Simulation summary

Calculations on the Al adatom on Al-terminated C15 Al2Lu(111) (ideal cut, lowest-energy termination) with RPBE (remark: the same calculation in r2SCAN missed its lab check on pure metals' adatoms) yield a migration barrier of 0.55 eV and a Q (E_f + Em) for the stoichiometric crystal at 300 °C of 1.51 eV.
With ωB97M-V//ωB97X-D3(BJ), we obtain for gaseous SiBr⁻ (anion of: bromosilylidyne radical) a ground-state spin multiplicity (2S + 1) of 3.